tetragonal Al2SbAs (#115), Ag_Al, alloy with an ordered atomic arrangement / r2SCAN+rVV10 with HSE06 band edges (remark: a charge may not be stable) / ZPL position for hole capture by a center of charge -2 1.09 eV / reorganisation energy λ for hole capture by a centre of charge -2 0.12 eV / ⟨ħω⟩ (h⁺ capture, initial q = -2) 35 meV / lower-bound Huang-Rhys factor for capture of a hole by the defect with charge -2 3.4 / classical activation energy for non-radiative capture of a hole by the defect with charge -2 1.93 eV / FWHM at 300 K of the luminescence from hole capture by a centre of charge -2 0.20 eV
initially unpassivated 4H-SiC(11-20) with 3.7 nm⁻² adsorbed O, reaction 1/2 O2(g) → O(surface), surface area of 1.07 nm² per cell / HSE06//r2SCAN+rVV10 (remark: r2SCAN+rVV10 missed its lab check on metals; a lower structure may exist; a rebuilt layer, which a real surface needn't reach) / coverage-averaged reaction energy, 0 → this coverage -3.91 eV / coverage-averaged reaction energy, 0.9 nm⁻² → this coverage -4.35 eV